DFT results

La4In4O11 (P1, #1) was studied in r2SCAN's bands fitted to HSE06's (with spin-orbit coupling), where its band gap used in the calculation (HSE06 with spin-orbit coupling) equals 2.04 eV.